First-principles data

Calculations on interstitial K in monoclinic HfO2 [P21/c] with r²SCAN (remark: this charge state isn't settled) yield a Bader charge of the K atom in charge state +1 of 0.69 e and a Bader charge of the K atom in charge state -1 of 0.56 e.